monoclinic hafnium dioxide, Ba$_{\mathrm{Hf}}$, net spin 1 μB at charge -1 and 0 μB at charge -2 by HSE06 (remark: one charge is never the lowest (negative U); the host also self-traps holes; such barriers missed their lab check, and real ones can be far lower) → Marcus hole-capture barrier, q = -2 0.00 eV
silicon (Si), Pt$_{\mathrm{Si}}$, net spin 0 μB at charge +2 and 1 μB at charge +1 by HSE06 (remark: such barriers missed their lab check, and real ones can be far lower) → nonradiative electron capture barrier in the Marcus approximation, charge state +2 before capture 1.80 eV, height of the crossing point above the initial-state minimum in the configuration coordinate diagram, hole capture at q = +1 0.02 eV, Marcus hole-capture barrier, q = +1 0.02 eV